Calculated properties

When GaAl3 (space group Cmmm) is calculated with r2SCAN, the formation energy is 0.05 eV/atom.

When O8 Pb1 Si1 Sn2 (space group C2/m) is calculated with PBEsol, the formation energy is -1.75 eV/atom.

We ran PET-OMAD-S (machine-learned potential) on wurtzite GaP (space group P63mc) and found that its formation energy is -0.40 eV/atom. Measurements on GaP (sphalerite, F-43m) find a formation enthalpy of -24.4 kcal/mol (298 K, dissociation pressure).

We ran PBEsol+D3 on Ga2 Mg1 Te4 (space group P-42m) and found that its formation energy is -0.42 eV/atom.

When CdSnTeO6 (space group P312) is calculated with SCAN+rVV10, the formation energy is -1.50 eV/atom.

When Cu1 Ge1 Zr1 (space group I4/mmm) is calculated with PBEsol, the formation energy is -0.67 eV/atom.

We ran PBEsol on MnCo2CuN (space group P4/mmm) and found that its formation energy is -0.10 eV/atom.

We ran SCAN+rVV10 on barium indate (Ba$_{2}$In$_{2}$O$_{5}$) (space group P4/mmm) and found that its formation energy is -2.36 eV/atom.

We ran SevenNet-0 (machine-learned potential) on dimolybdenum nitride (Mo$_{2}$N) (space group Pnnm) and found that its formation energy is -0.41 eV/atom. In the lab, Mo2N (phase not stated) shows a formation enthalpy of -19.5 kcal/mol (298.15 K, combustion calorimetry).

When Ge2 Si2 Ta1 Ti1 (space group C2/m) is calculated with HSE06, the formation energy is -0.29 eV/atom.

We ran OFR2 on Ba2 F6 Mg1 (space group I4/mmm) and found that its formation energy is -3.78 eV/atom.

When Br1 Ca2 H2 I1 (space group P4mm) is calculated with r2SCAN, the formation energy is -1.48 eV/atom.

When Ir1 Mn1 Nb1 Ni1 (space group Pmmm) is calculated with PBEsol, the formation energy is -0.32 eV/atom.

We ran PBEsol on Ti3MoGe2 (space group P4/mmm) and found that its formation energy is -0.47 eV/atom.

We ran BEEF-vdW on Ba1 Ca1 O1 Se1 (space group P6$_{3}$mc) and found that its formation energy is -2.39 eV/atom.

When Nb3 Si2 (space group P4/mbm) is calculated with LDA, the formation energy is -0.69 eV/atom.

When BaV2O6 (space group Pbam) is calculated with HSE06, the formation energy is -2.61 eV/atom. As measured, BaV2O6 (C222) has a formation enthalpy of -2282 kJ/mol (298 K).

When Br3 Cl1 Cs2 Hg1 (space group Immm) is calculated with mBEEF, the formation energy is -1.52 eV/atom.

We ran LDA on ordered MgTe$_{0.5}$S$_{0.5}$ (space group Cm) (remark: doubtful: it includes the strain energy of another functional's geometry) and found that its formation energy is -1.14 eV/atom.

We ran HSE06 on Ba2SrCaAu (space group P4/mmm) (remark: doubtful: it includes the strain energy of another functional's geometry) and found that its formation energy is -0.30 eV/atom.

When C6 Ta4 Ti1 V1 (space group P-3m1) is calculated with MS-PBEl, the formation energy is -0.61 eV/atom.

We ran r2SCAN on Cu3 P1 Te4 (space group P-43m) and found that its formation energy is -0.02 eV/atom.

When Ba1 Cu1 In1 Zn1 (space group R3m) is calculated with r2SCAN, the formation energy is -0.24 eV/atom.

When Au4 Ca1 P2 (space group R-3m) is calculated with r2SCAN, the formation energy is -0.28 eV/atom.